Task: estimate the r2SCAN with semicore states result for a Zn atom (bonded to 4 O at 1.88 to 2.11 Å) in amorphous Ga-Zn-O with Ga:Zn = 1:2 (non-defective cell, melt-quench realization 4) (remark: such values missed their lab check; a learned potential made the glass).
Answer: C_Q(⁶⁷Zn) -26.2 MHz

Task: estimate the DFT (r2SCAN) result for a Zn atom (neighbours O at 1.90, 1.95 and 1.99 Å; nearest metal Zn at 2.82 Å; 2.63 Å from the defect) at interstitial H (charge +1; as a hydroxyl; nearest metals Zn at 2.4 Å, Zn at 2.5 Å, Zn at 2.6 Å, Zn at 2.6 Å and Ga at 2.8 Å) in amorphous Ga-Zn-O with Ga:Zn = 1:5 (remark: such values missed their lab check; a learned potential made the glass).
Answer: C_Q(⁶⁷Zn) 42.0 MHz and η (EFG) 0.43

Task: estimate the HSE06 on r2SCAN geometries result for a Zn atom (bonded to 4 O; 3.18 Å from the defect) at interstitial H (charge +1; as a hydroxyl; nearest metals Zn at 2.4 Å, Zn at 2.4 Å, Zn at 2.7 Å, In at 2.8 Å and Ga at 2.9 Å) in low-density amorphous InGaZnO<sub>4</sub> (5.24 g/cm³) (remark: such values missed their lab check; a learned potential made the glass; includes a lasting rearrangement of the glass).
Answer: C_Q(⁶⁷Zn) -10.8 MHz

Task: estimate the HSE06 on r2SCAN geometries result for a Zn atom (neighbours O at 1.91, 2.07, 2.21 and 2.24 Å; H at 1.68 Å; nearest metal Zn at 2.64 Å; 1.68 Å from the defect) at interstitial H (charge -1; as H on metal; nearest metals Zn at 1.7 Å, Zn at 1.7 Å, Ga at 2.6 Å, Ga at 3.0 Å and Zn at 3.4 Å) in amorphous Ga-Zn-O with Ga:Zn = 1:1 (remark: such values missed their lab check; a learned potential made the glass; the structure isn't a minimum in HSE06; usually not the lowest form at this charge; the sign means little, as η is near 1).
Answer: C_Q(⁶⁷Zn) -18.7 MHz and η (EFG) 0.90